| Formula | Space group | System | Method | Remark | Result |
|---|---|---|---|---|---|
| cubic Laves phase GdNi2 | - | - | hybrid DFT (HSE06) | - | DOS near E_F (about ±0.4 eV) 0.451 states/eV per atom; spin polarisation in the vicinity of the Fermi level 44.21 %; largest local spin magnetic moment μ_spin 7.438 Bohr magnetons |
| UCu2Si2 | I4/mmm, #139 | (100) face, 3.9 Å slab | DFT (PBEsol) | - | vacuum work function 4.08 eV |
| chalcopyrite silver aluminum selenide | - | Ta_Al, 1-in-8 replacement | DFT (r2SCAN) | - | cell parameter a 6.003 Å; c-axis lattice parameter 11.05 Å; average nearest-neighbor distance at the 4-coordinate dopant site 2.513 Å; lattice volume change on a per-atom basis 1.148 % |
| MgSc5Ni6 | Immm | - | optPBE-vdW | doubtful: it includes the strain energy of another functional's geometry | enthalpy of formation -0.50 eV/atom |